Calculated properties

Q: What does HSE06 give for the In_{Y} defect in rhombohedral YOF (remark: this charge state isn't settled)?
A: The nearest-neighbour distance d_NN of In (neighbour: O), charge +3 is 2.10 Å, the off-centre displacement of the In atom at charge +3 is 0.49 Å, the nearest-neighbour distance d_NN of In (neighbour: O), charge +2 is 2.08 Å, the off-centre displacement of the In atom at charge +2 is 0.41 Å, the nearest-neighbour distance d_NN of In (neighbour: O), charge 0 is 2.12 Å and the off-centre displacement of the In atom at charge 0 is 0.10 Å.